First-principles data

Task: estimate the HSE06 result for SrAgF4 in No. 140.
Answer: largest absolute integrated magnetization in any Ag atomic sphere 0.62 μ_B

Task: estimate the HSE06 result for Mn3Fe3(PO4)4 in No. 4.
Answer: largest absolute integrated magnetization in any Mn atomic sphere 4.18 μ_B and largest absolute integrated magnetization in any Fe atomic sphere 3.43 μ_B

Q: What does HSE06 give for VCl3·6H2O in No. 14?
A: The largest absolute integrated magnetization in any V atomic sphere is 1.55 μ_B.

Q: What does HSE06 give for Ca2ErUO6 in R3 (remark: 4f moments left out)?
A: The largest absolute integrated magnetization in any U atomic sphere is 0.88 μ_B.

Task: estimate the HSE06 result for AlRhIrO6 in P-31c.
Answer: largest absolute integrated magnetization in any Ir atomic sphere 0.81 μ_B, largest absolute integrated magnetization in any Rh atomic sphere 0.34 μ_B and largest absolute integrated magnetization in any O atomic sphere 0.23 μ_B

Task: estimate the HSE06 result for RbNiCr2O8 in P-3.
Answer: largest absolute integrated magnetization in any Ni atomic sphere 0.92 μ_B

Task: estimate the HSE06 result for Ta7Te12 in No. 12.
Answer: largest absolute integrated magnetization in any Ta atomic sphere 0.90 μ_B

Q: What does HSE06 give for Mn2Pt2O7 in No. 227?
A: The largest absolute integrated magnetization in any Mn atomic sphere is 3.84 μ_B and the largest absolute integrated magnetization in any O atomic sphere is 0.32 μ_B.

Q: What does HSE06 give for Cs3Ag2VCl9 in No. 164?
A: The largest absolute integrated magnetization in any V atomic sphere is 1.77 μ_B, the largest absolute integrated magnetization in any Ag atomic sphere is 0.19 μ_B and the largest absolute integrated magnetization in any Cl atomic sphere is 0.15 μ_B.

Q: What does HSE06 give for Na2TlFeO4 in No. 10?
A: The largest absolute integrated magnetization in any Fe atomic sphere is 4.08 μ_B and the largest absolute integrated magnetization in any O atomic sphere is 0.20 μ_B.

Q: What does HSE06 give for Cs3MnO4 in Imm2?
A: The largest absolute integrated magnetization in any Mn atomic sphere is 1.58 μ_B.

Task: estimate the HSE06 result for Cs4MnGe3Br12 in No. 229.
Answer: largest absolute integrated magnetization in any Mn atomic sphere 4.54 μ_B

Task: estimate the HSE06 result for Ag3AuCl8 in No. 12.
Answer: largest absolute integrated magnetization in any Ag atomic sphere 0.40 μ_B and largest absolute integrated magnetization in any Cl atomic sphere 0.25 μ_B

Task: estimate the HSE06 result for RbBiCoCl6 in No. 5.
Answer: largest absolute integrated magnetization in any Co atomic sphere 2.70 μ_B

Task: estimate the HSE06 result for NbFeRuGa in F-43m.
Answer: largest absolute integrated magnetization in any Fe atomic sphere 2.61 μ_B and largest absolute integrated magnetization in any Nb atomic sphere 0.10 μ_B

Q: What does HSE06 give for Zn2(O2)F4 in No. 8?
A: The largest absolute integrated magnetization in any O atomic sphere is 0.57 μ_B.

Q: What does HSE06 give for PbMnH2Cl8 in No. 12?
A: The largest absolute integrated magnetization in any Mn atomic sphere is 3.13 μ_B.

Task: estimate the HSE06 result for AlVO3 in P-1.
Answer: largest absolute integrated magnetization in any V atomic sphere 1.50 μ_B

Task: estimate the HSE06 result for C6H24Ba2N2NiO24 in No. 2.
Answer: largest absolute integrated magnetization in any Ni atomic sphere 1.73 μ_B

Q: What does HSE06 give for Rb3CaCu2F9 in No. 164?
A: The largest absolute integrated magnetization in any Cu atomic sphere is 0.86 μ_B.

Task: estimate the HSE06 result for Mn2Ti3W(PO4)6 in No. 146.
Answer: largest absolute integrated magnetization in any Mn atomic sphere 4.39 μ_B, largest absolute integrated magnetization in any W atomic sphere 1.41 μ_B and largest absolute integrated magnetization in any Ti atomic sphere 0.70 μ_B

Task: estimate the HSE06 result for C4H6NiO6 in No. 14.
Answer: largest absolute integrated magnetization in any Ni atomic sphere 1.72 μ_B

Task: estimate the HSE06 result for KYCuBr6 in No. 5.
Answer: largest absolute integrated magnetization in any Cu atomic sphere 0.59 μ_B

Task: estimate the HSE06 result for Ag7CoF12 in No. 2.
Answer: largest absolute integrated magnetization in any Co atomic sphere 3.17 μ_B, largest absolute integrated magnetization in any Ag atomic sphere 0.52 μ_B and largest absolute integrated magnetization in any F atomic sphere 0.12 μ_B

Task: estimate the HSE06 result for C12H8CuN6O7 in C2/c.
Answer: largest absolute integrated magnetization in any Cu atomic sphere 0.73 μ_B

Task: estimate the HSE06 result for AgW(PO4)2 in C2/m.
Answer: largest absolute integrated magnetization in any W atomic sphere 0.45 μ_B

Q: What does HSE06 give for C14H18CuN4O14 in No. 2?
A: The largest absolute integrated magnetization in any Cu atomic sphere is 0.77 μ_B.

Task: estimate the HSE06 result for FeNbO3F in No. 11.
Answer: largest absolute integrated magnetization in any Fe atomic sphere 3.37 μ_B

Task: estimate the HSE06 result for MgFeO(PO4) in No. 9.
Answer: largest absolute integrated magnetization in any Fe atomic sphere 3.91 μ_B

Q: What does HSE06 give for AgFeV2O7 in No. 2?
A: The largest absolute integrated magnetization in any Fe atomic sphere is 4.02 μ_B.

Q: What does HSE06 give for K2Co(HPO3)2·2H2O in No. 12?
A: The largest absolute integrated magnetization in any Co atomic sphere is 2.65 μ_B.

Q: What does HSE06 give for Y3MoO6 in R-3?
A: The largest absolute integrated magnetization in any Mo atomic sphere is 1.79 μ_B.